Computed values

a learned potential, at 300 K with vibrations, on a structure that the potential relaxed and DFT didn't gives Rh5Cd2ZnB2 (space group P4/mbm) a volume at 300 K with vibrations by a learned potential of 13.10 Å³ per atom. r2SCAN predicts that Na2Pb2O3 (space group C2/c) has a mean mass of the heavier carrier of 3.59 mₑ. phonons alone in PBEsol, at 300 K predicts that ZrCuSiP (space group P4/nmm) has a mean free path of electrons at 300 K of 21.9 nm. r2SCAN+rVV10 predicts that RaZrS3 (space group Pnma) has a volume of 25.5 Å³/atom. r2SCAN predicts that LiScSe2 (space group P-3m1) has a calculated band gap of 0.00 eV. at 1064 nm, r2SCAN carried to HSE06's gap by Miller's rule gives Rb2LiVO4 (space group Cmc21) (wavelength: 1064) a phase-matched effective d at 1064 nm in the best direction of 0.00 pm/V, a phase-matched d²/n³ at 1064 nm of 0.00 pm²/V², a powder's d at 1064 nm of 1.20 pm/V and a largest d for like polarisations at 1064 nm of 1.98 pm/V. r2SCAN gives BaCaNb4O8 (space group P-1) a volume of 13.4 Å³/atom. PBEsol predicts that CuTlIn (space group F-43m) has a volume of 21.6 Å³/atom.